rev-vdW-DF2//r²SCAN+rVV10 gives the removal of one surface atom as SiBr4(g) on Si(100)-(2×1), with one H on each dimer atom, after replacing 3.4 H per nm² by Br (1.18 nm² cell) (remark: not checked against measurements; an upper bound) a ΔE_removal at the most favorable site found, with any ligands drawn from the surface of 6.72 eV.
r²SCAN+rVV10 gives the reaction Si-F + HBr → Si-Br + HF of one molecule with one Si-F bond in fluorosilicate glass (SiOF) with 7% F (modelled as Si36F8O68) (at one 1.58 Å bond picked for a low transition state, with the attacked Si bonded to 1 F and 3 O, and the leaving F to 1 Si, before the molecule comes) (remark: the glass is a bond-switching model) a QTAIM charge of the attacked Si center of 3.28 e and a Bader charge q(F) of the leaving atom of -0.84 e.
LAK on r²SCAN geometries gives an O atom (of a hydroxyl; neighbours Zn at 2.10 Å (which has 4 O), In at 2.21 Å (5 O), In at 2.28 Å (5 O); H at 1.007 Å; 1.01 Å from the defect) at interstitial H (charge +1; as a hydroxyl; nearest metals Ga at 2.5 Å, Zn at 2.6 Å, In at 2.7 Å, Zn at 2.8 Å and In at 3.0 Å) in amorphous mixed oxide of indium, gallium and zinc in the atomic proportions 2:1:1 (remark: such values missed their lab check; a learned potential made the glass; includes a lasting rearrangement of the glass; the sign means little, as η is near 1) a nuclear quadrupole coupling constant C_Q of ¹⁷O of 3.97 MHz and a ηQ of 0.91.
r2SCAN predicts that a freestanding 1.13-nm-thick (110)-oriented thin film of cobalt disilicide (space group Fm-3m) (thickness: 6 atomic layers, top-side adsorbate: ordered O at 5 atoms/nm², temperature: 300 K, transport direction: [001]) (remark: not checked against measurements) has a ballistic conductance per unit width G/W of 6.01 G₀/nm, a Sharvin conductance per unit cross section GSh/A of 0.413 ×10¹⁵ S/m², a ballistic G/A as a fraction of the bulk value of 0.521, a (σ/τ)/(σ/τ)_bulk at equal constant τ of 0.244 and a ballistic conductance normalised by that of the bare film for the same transport direction of 1.10.